Formula, Space group, System, Functional, Remark, Result
Ru, No. 194, Li substituting for Ru at the (10-12) coherent twin boundary, PBEsol on r2SCAN geometries, not checked against measurements; the reference site may not be converged, "segregation energy (on the tighter site in the fault plane, negative if bound) -0.619 eV"
SiC, No. 216, "germanium on a silicon site at an antiphase domain boundary lying on (110), after sliding sideways from the ideal structure, charge 0", PBEsol on r2SCAN geometries, not checked against measurements; the reference site may not be converged, "segregation energy (on the site nearest the fault plane, negative if bound) -0.328 eV"